Simulation summary

We ran PBEsol on HSE06 geometries on the complex formed by the aluminum vacancy and a magnesium substitutional on aluminum in 2H-aluminum nitride (charge -1, spin 3/2, about Cs symmetry, nucleus: Al with 4 N at 1.83 to 1.90 Å, 3.88 Å from the atom with the most spin, mean of 2 alike) (remark: the isotropic part lacks core polarization) and found that its ²⁷Al isotropic hyperfine coupling constant is -6.21 MHz and its ²⁷Al anisotropic hyperfine constant b (A∥ = a + 2b) is 0.34 MHz.
When the complex formed by a nitrogen substitutional on oxygen and a calcium substitutional on aluminum in sapphire (aluminium oxide) (charge -1, spin 1/2, about C1 symmetry, nucleus: Al with 5 O at 1.88 to 1.97 Å and 1 N at 1.96 Å, 1.96 Å from the atom with the most spin) is calculated with PBEsol on HSE06 geometries (remark: the isotropic part lacks core polarization), the ²⁷Al isotropic hyperfine coupling constant is -19.6 MHz and the ²⁷Al anisotropic hyperfine constant b (A∥ = a + 2b) is 1.03 MHz.